Computed values

DFT-r2SCAN predicts that Cu_Si substitutional defect at a 90° Shockley partial with Si core in SiC in F-43m, cubic (Burgers vector 1/6⟨112⟩, line along ⟨110⟩, glide plane (111), core structure: glide set, with the double-period reconstruction, one defect per 12.3 Å of line) (remark: this method missed its lab check in Si) has a defect–dislocation binding energy at E_F = E_V + 0.52 eV, positive for attraction of 2.88 eV and a defect–dislocation binding energy at E_F = E_V + 1.72 eV, positive for attraction of 2.42 eV.